Computed values

With PET-OMAD-S (machine-learned potential), we obtain for HfTaN2 (P-6m2) a V/N of 10.9 A^3/atom. With RPBE, we obtain for barium-I a near-Fermi-level density of states (DOS, window half-width ≈ 0.4 eV) of 0.988 states/eV per atom, a Drude ħω_p (rms average over x, y and z) of 2.974 eV and a (ρλ)_avg over directions of 27.53 10⁻¹⁶ Ω m². With PET-OMAD-S (machine-learned potential), we obtain for antifluorite magnesium germanide (Fm-3m) a V/N of 21.4 A^3/atom. Calculations on Ti2InN MAX phase with PBEsol yield a near-Fermi-level density of states (DOS, window half-width ≈ 0.2 eV) of 0.557 states/eV per atom.